Calculated properties

compound  space group  system  method  shear modulus μ [GPa]  Young modulus [GPa]
AlBeLa  P-6m2  -  r2SCAN  33.8  86
B<sub>2</sub>Os<sub>2</sub>TiW  P-62m  NM calculation  r2SCAN  190  479
HO<sub>6</sub>Re<sub>2</sub>  Amm2  -  r2SCAN  107.5  258
F<sub>4</sub>ORbRu  C2/m  -  r2SCAN+rVV10  29  72
Bi<sub>2</sub>MgPt<sub>2</sub>  I4/mmm  -  r2SCAN  16  45
Li<sub>2</sub>O<sub>2</sub>Zn  P-3m1  -  r2SCAN  46  123
EuMnB4  Cmmm  -  r2SCAN  166  370
TiNiPd2  P4/mmm  -  r2SCAN  96  250
As<sub>2</sub>CuFeK  I-4m2  -  r2SCAN  22  54
CrVO4-type thallium(III) phosphate  -  -  r2SCAN+rVV10  38  97
Cl<sub>2</sub>Li<sub>5</sub>P  R-3m  -  r2SCAN  17.4  42
B<sub>3</sub>LuO<sub>6</sub>  C2  -  r2SCAN  25  67
F<sub>8</sub>GeTh  Pm  -  r2SCAN+rVV10  22  55
sodium tetrathiotantalate (Na<sub>3</sub>TaS<sub>4</sub>)  R3c  -  PBE  7.6  19
Li<sub>2</sub>NaO<sub>2</sub>Rb  P4/nmm  -  r2SCAN  20  49
ZrNi2Al5  I4/mmm  -  r2SCAN  95  230